Sr5Se4Te [I4/m] | DFT (LDA) | calculated direct gap Eg,dir: 2.324 eV
Cd2HgZnS4 [P3m1] | hybrid DFT (HSE06) | calculated direct gap Eg,dir: 1.620 eV
Be3Cd3S5Se [P3m1] | PBE0 | calculated direct gap Eg,dir: 3.092 eV
SnGeSeTe [R3m], under 1.5 GPa | DD-r²SCANH | calculated direct gap Eg,dir: 0.512 eV